Computed values

We ran HSE06@PBE on Ge2SbAsTe5 (#156) (+1.6% biaxial strain in the (0001) plane) (remark: doubtful: the step to a band edge, which was taken from another method's bands, may not hold here) and found that its theoretical direct band gap is 0.478 eV.

When SnGe3Br8 (#187) (-3% biaxial strain in the (0001) plane) is calculated with rev-vdW-DF2, the cell parameter a is 3.805 Å, the length of lattice vector c is 29.73 Å, the mass per unit volume is 4.346 g cm⁻³, the mean distance to the closest neighbouring atom is 2.875 Å, the minimum first-shell coordination distance d_min of Sn is 2.975 Å and the first-shell Sn bond distance (max.) is 2.975 Å.

We ran PET-OMat-S (machine-learned potential) on ZrTi3MoN5 (#160) (-2.4% biaxial strain in the (0001) plane, other dimensions held) and found that its strain energy is 23.04 meV/atom and its half-trace of the in-plane stress tensor (compression negative) is -15.96 GPa.

When GeF2 (#62) (+1.5% uniaxial strain along [010]) is calculated with rev-vdW-DF2 (remark: doubtful), the mh* (harmonic average over directions) is 6.329 m_0.

When CrNi3Ge2 (#62) is calculated with PBE, the formation enthalpy is -0.21 eV atom⁻¹.

We ran HSE06@PBE on HfSnO4 (#65) and found that its theoretical direct band gap is 3.892 eV.

We ran PBE on PdSb (#225) and found that its incompressibility is 99 GPa.

We ran r²SCAN+rVV10 on VPt2Se6 (#12) (-4.5% biaxial strain in the (001) plane) and found that its N(E) within ~0.2 eV of EF is 0.409 states/eV per atom, its spin polarisation near the Fermi level is 51.69 % and its largest local spin magnetic moment μ_spin is 1.620 Bohr magnetons.

When NaAsNCl (#160) is calculated with PBE, the theoretical direct band gap is 1.842 eV.

When La2CoO4 (#139) is calculated with PBEsol, the N(E) within ~0.2 eV of EF is 0.379 states/eV per atom, the spin polarisation near the Fermi level is -67.04 % and the largest local spin magnetic moment μ_spin is 1.412 Bohr magnetons. Measurements on La2CoO4 (Cmce) find an ordered moment of 2.9 μB (for Co).

When Zn4Ga7Al (#38) is calculated with PET-OMat-S (machine-learned potential), the V/N is 18.9 Å³/atom.

When Ti4VCN4 (#160) (+0.5% uniaxial strain along [0001]) is calculated with MACE-MPA-0 (machine-learned potential), the V/N is 9.5 Å³/atom.